crystal; system; method; remark; IR band intensity per simulation cell (electric field along the surface normal) [km/mol]
α-cristobalite SiO2(101) with a single-silanol density of 4.9 nm⁻²; "band of the skeletal bend at C bonded to O and Ru (mixed with the skeletal bend at Ru bonded to six C and O; the highest in wavenumber of 3 such; 2 modes per cell) at the reacting site after the step Ru(chd)(CO)3 → Ru(chd)(CO)2* + CO (chd = 1,3-cyclohexadiene), cell area 1.6 nm²"; r²SCAN+rVV10; "not checked against measurements; the product may have lower forms"; 9.0
(0001) face of beta-Si3N4 carrying 6.0 NH2 sites and 6.0 NH sites per nm²; band of the N-H stretch of weakly hydrogen-bonded NH bonded to Hf and Si (one mode per cell) at the reacting site before the step N-Hf(NH2)(NEtMe)2* + NH3 → N-Hf(NH2)2(NEtMe)* + HNEtMe (earlier: Hf(NEtMe)4 binds at N-H and loses NEtMe as HNEtMe, then NH3 replaces the grafted group's NEtMe with NH2, releasing HNEtMe), cell area 1.5 nm²; PBEsol; not checked against measurements; 4.8
Si(100)-(2×1):H with one H bonded to each Si of every dimer; band of the antisymmetric C-H stretch of CH3 bonded to C (12 modes per cell) at the reacting site after the step Si-H* + Hf(NEt2)4 → Si-Hf(NEt2)3* + HNEt2, cell area 1.2 nm²; PBEsol; "not checked against measurements; the product may have lower forms"; 38